## CoCl2(10-14) slab with one more CoCl2 unit, reaction Co(PEt3)* + 2 Cl* → CoCl2(PEt3)(g) at the added Co atom (originally bonded to 4 Cl), simulation cell with a 1.49 nm² cross-section parallel to the surface
r2SCAN+rVV10 results
remark: not checked against measurements; another spin state is close in energy
energy cost of releasing the etch product from the surface into the gas phase: 2.16 eV

## the aqueous cleavage of the Si-Ge bond of Si(OH)3-Ge(GeH3)3 (a cluster model of SiGe) by F⁻, 3 further explicit waters, etchant at 1 mol/L, associative path
ωB97M-V/SMD//B3LYP-D4 results
remark: this method missed its lab check; the change with temperature is unreliable; ωB97M-V's barriers for Ge and SiGe are far above those from measured etch rates
ΔG‡ at 80 °C (maximum rise in G from the reactants or any prior minimum): 50.4 kJ/mol
common logarithm of the transition-state theory (TST) rate per bond per second in 1 molar etchant at 80 °C: 5.4

## one H2 molecule on free-standing pristine monolayer 1H-WS2, dissociated and chemisorbed
HSE06-D3(BJ) on r2SCAN+rVV10 geometries results
remark: bonds of the sheet break open; one such state, which may not be the lowest
calculated gap between the highest occupied and lowest unoccupied states at Γ for a sheet supercell of 81 atoms: 1.43 eV

## monoclinic zirconium(IV) oxide (No. 14), Zr-site Ca complexed with Zr-site Ta, charge 0, spin 1/2, about C1 symmetry, nucleus: O with 2 Zr at 2.01 Å and 1 Ca at 2.31 Å, 2.89 Å from the atom with the most spin
DD-PBE0 on HSE06 geometries results
remark: this charge is never the stable one
¹⁷O Fermi contact term: -3.12 MHz
anisotropic ¹⁷O hyperfine coupling constant b (A∥ = a + 2b): -4.38 MHz
oxygen-17 quadrupole coupling constant (QCC): 1.34 MHz
spin-up minus spin-down electron count in the atom's Voronoi cell: 0.024 electrons

## hydroxylated monoclinic HfO2(-111) surface bearing 2.3 terminal OH, 2.3 bridging OH and 2.3 H2O per nm², reaction O-H* + HfCl4 → O-HfCl3* + HCl (first ligand exchange), calculated in a cell of 1.31 square nanometers
rev-vdW-DF2//r2SCAN+rVV10 results
remark: not checked against measurements; other bonds change too
energy of the separated products relative to the separated reactants: -0.96 eV

## Co diffusion along the coincidence interface of Cu(001) with TiN(001), surface cell ratio 13:9, misorientation 33.7°, ε1 = 1.5% and ε2 = 1.5% in TiN
RPBE results
remark: the same calculation in r2SCAN missed its lab check; an idealized interface; may depend on the cell's width
Co interstitial(cy) energy relative to the Co ground-state configuration there: 0.24 eV

## amorphous In-Ga mixed oxide with a molar In-to-Ga ratio of 1:5, O atom (of a hydroxyl; neighbours Ga at 2.02 Å (which has 5 O), In at 2.11 Å (5 O); H at 0.979 Å; 0.98 Å from the defect) at interstitial H (charge -1; as a hydroxyl; nearest metals Ga at 2.4 Å, Ga at 2.5 Å, In at 2.6 Å, Ga at 3.0 Å and Ga at 3.1 Å)
r²SCAN results
remark: not checked against measurements; a learned potential made the glass; metals trap two of the electrons, and in HSE06 such forms are almost never as stable as charge +1; without the cell's charged background, about 0.2 eV higher per unit of positive charge; with the core hole its sign may differ
initial-state chemical shift of the O 1s binding energy from its mean in the defect-free film: 0.10 eV
ΔEB(O 1s, initial state) with respect to the same site in the defect-free cell: -0.15 eV

## thermal ALD of ZrAl3 on Al-terminated D023-ZrAl3(110) from Zr(CH3O)(MeCp)2(CH3), then Al(N(CH3)2)3, then H2, doses: 10 Pa for 2 s then 100 Pa for 10 s then 100 Pa for 10 s, with 5 s purges
a mean-field microkinetic model on optB88-vdW//rev-vdW-DF2 (worse than guessing on published processes) results
remark: this model missed its lab check; the model has no sink for the precursor's carbon, so any that stays limits growth; saturation is unsure, as dense layers rebuild the surface; no growth of ZrAl3, with solid AlN favoured; that may be false, as this functional puts deposition too far uphill
net number of Al atoms deposited per unit area per cycle at 300 °C: 0.59 atoms/nm²
net number of Zr atoms deposited per unit area per cycle at 300 °C: 0.00 atoms/nm²

## an antiparallel bilayer of H-WTe2 on ZrS2 in AbC BaB stacking, sites lettered from the bottom, anions in capitals, strained to a common lattice
optB86b-vdW results
remark: not checked against measurements; rough, as the gap is nearly or fully closed
ΔV (top vacuum − bottom vacuum): 493.2 mV
rigid-layer shear mode frequency: 10.5 cm⁻¹
ω_LBM (rigid layers): 30.8 cm⁻¹

## bare Ge(100) slab with p(2×2) dimer buckling, C atom (bonded to 3 H and N; one of 8 alike) of intact adsorbed Hf(NMe2)4, θ = 0.78 nm⁻²
PBEsol ΔSCF on r2SCAN+rVV10 geometries results
remark: not checked against measurements
core-level shift of C 1s, referenced to C bonded to 3 H and N in isolated Hf(NMe2)4, mean of 8 such atoms: -0.03 eV

## SiH3SiH2SiH2 on silicon-terminated CoSi2(111) with a pre-existing 1,4-diisopropyl-1,4-diazabutadiene (iPr-DAD) coverage of 0.7 per nm², 1.49 nm² cell, iPr-dad: 1,4-diisopropyl-1,4-diazabutadiene
RPBE//rev-vdW-DF2 results
remark: the same calculation in rev-vdW-DF2 missed its lab check on clean surfaces; an adsorbed state may be short-lived
formation energy with SiH4(g) and H2(g) as reference states: -0.12 eV

## CHCCHC* → CCHCC* + H* on Al/Cu-terminated θ-CuAl2(101)
rev-vdW-DF2 results
r(C···H) of the scissile bond in the transition structure: 1.78 Å
imaginary frequency of the transition state (magnitude, rigid slab): 839 cm⁻¹
q_ads(TS), net Bader charge: -3.71 e
ZPE correction to the forward barrier: -0.14 eV

## bare rutile SnO2(110), C atom (in C5HF6O2; bonded to O and 2 C; one of 2 alike) of reacted hexafluoroacetylacetone (enol) (split into C5HF6O2 (on Sn) and H (on O)), coverage 0.78 per nm²
PBEsol ΔSCF on r2SCAN+rVV10 geometries results
remark: not checked against measurements; other products may be lower; less sure, as electrons probably drifted into a level that the hole pulls down
core-level C 1s binding-energy shift (relative to C bonded to O and 2 C in gaseous Hhfac, a mean over 2 such atoms): -1.21 eV

## adsorbate-free Cu(100), N atom (bonded to 2 H, and to 2 Cu of the surface) of intact adsorbed NH2, θ = 0.99 nm⁻²
r2SCAN ΔSCF on r2SCAN+rVV10 geometries results
remark: not checked against measurements
EB(N 1s) + Φ(adsorbate-free surface) − EB(N 1s of N bonded to 3 H in gas-phase NH3): -3.38 eV
nitrogen 1s chemical shift (initial-state part, relative to nitrogen bonded to 3 H in NH3 vapour, after adding the work function of the surface without adsorbates): 0.99 eV
final-state (FS) term of the N 1s CLS (ref. N bound to 3 H in NH3 gas, adsorbate-free surface WF added): -4.37 eV

## reaction Sc(MeCp)3* → Sc(cyclo[C(CH2)CHCHCHCH])(MeCp)2* + H* on Al/Sc-terminated Al3Sc(111) precovered with 2.5 CH3CH(CH2)CH3 per nm², 2.03 nm² of surface per periodic cell
rev-vdW-DF2 results
remark: this method missed its lab check on clean surfaces' barriers; the surface itself rearranges; the layer rearranges into a higher form than its reference, and a lower one may exist
forward barrier Ea,fwd, referenced to the adsorbed reactant: 1.32 eV
coverage-induced shift of the transition-state energy from its clean-surface value, both relative to the gas phase: 0.13 eV

## amorphous In2O3 network, reaction In-O + H2 → In-H + H-O of one molecule with one In-O bond, single site chosen for a low-energy product: bond length 2.05 Å, In under attack bound to 5 O, departing O bound to 3 In with angles of 100° and 141° to that bond
PBE0-D3(BJ) on r2SCAN+rVV10 geometries results
remark: barely checked against measurements; a learned potential made the glass; probably about 0.2 eV too low, to judge by coupled cluster on molecules; the search is unsure in glasses with a metal; reducing the cations instead may be far more favourable; the attacked bond doesn't fully break
saddle-point energy (isolated molecule + pristine glass taken as zero): 1.07 eV
activation energy relative to the molecule's lowest-energy state next to the bond: 0.35 eV

## wurtzite gallium mononitride, N-site As complexed with N-site P, charge +1, C1 symmetry, local vibrational mode: the 3rd highest of 3, mainly a stretch of Ga-P, in a phonon gap
r²SCAN results
remark: its lab check passed, but had no case like this
wave number within the harmonic approximation: 401 cm⁻¹

## a-InGaZnO (In:Ga:Zn = 2:3:1), O atom (neighbours Ga at 1.94 Å (which has 4 O), Ga at 2.00 Å (4 O), In at 2.16 Å (6 O), In at 2.52 Å (6 O); 1.98 Å from the defect) at an O vacancy (charge 0; the missing O was bonded to 1 In and 2 Ga; nearest metals In at 1.6 Å, Ga at 1.8 Å, Ga at 2.1 Å, In at 2.9 Å and In at 3.6 Å)
r2SCAN ΔSCF results
remark: not checked against measurements; a learned potential made the glass
O 1s XPS binding energy shift vs. the mean over O atoms in the defect-free film: 0.14 eV

## wurtzite AlN with Ca on 16.7% of the cation sites and Hf on 16.7% of the cation sites, (0001) film at -1% biaxial strain, one quasi-random Al32Ca8Hf8N48 cell, lowest unconstrained path found for polarization reversal in 48 formula units
r²SCAN results
remark: not checked against measurements
activation barrier for ferroelectric switching: 40.0 meV per formula unit

## cobalt metal (Co) (No. 225), densely packed, square-faceted A step on the (111) facet, no reconstruction, monolayer-high, from the (223) vicinal surface with 9.9 Å wide terraces
GGA-PBEsol results
remark: the same calculation in r2SCAN+rVV10 missed its lab check
step energy per repeat unit along the edge: 527 meV
E_step per unit length: 215.2 meV/Å

## monoclinic gallium sesquioxide, O-site C complexed with Ga-site Mg, charge 0, spin 1/2, on the O site with 3 Ga at a mean 1.91 Å and the Ga site with 6 O at a mean 2.00 Å, about C1 symmetry, nucleus: C with 1 O at 1.42 Å and 2 Ga at 1.93 to 2.02 Å, part of the defect and with the most spin
HSE results
smallest-magnitude principal component of the carbon-13 HFC tensor: 26.4 MHz
¹³C hyperfine principal value A2 (intermediate in magnitude): 31.5 MHz
largest-magnitude principal component of the carbon-13 HFC tensor: 228 MHz
core-polarization correction to the ¹³C Fermi-contact hyperfine coupling: -76.5 MHz

## gas-phase abstraction Rh(EtCp)(CO)2 + NH2 → Rh(cyclo[C(CH2CH2)CHCHCHCH])(CO)2 + NH3
transition-state theory with Eckart tunneling on ωB97M-V//ωB97X-D3(BJ) results
remark: not checked against measurements
log10(k∞/k_coll) at 100 °C: -8.3
log10(k∞/k_coll) at 200 °C: -7.7
log10(k∞/k_coll) at 300 °C: -7.2
log10(k∞/k_coll) at 400 °C: -6.8

## hafnium zirconate (HfZrO4) (No. 7), Hf-site Cr, polar orthorhombic phase, Hf and Zr in alternate (001) planes, charge 0, spin 1, about C1 symmetry, nucleus: Zr with 7 O at 2.04 to 2.33 Å, 3.34 Å from the atom with the most spin
r2SCAN on HSE06 geometries results
spin-up minus spin-down electron count in the atom's Voronoi cell: 0.005 electrons

## CHC(C)CHO(ads) on Ir(100)
r2SCAN+rVV10//rev-vdW-DF2 results
remark: the same calculation in rev-vdW-DF2 missed its lab check
energy of formation from CH4(g), H2O(g) and H2(g): 5.37 eV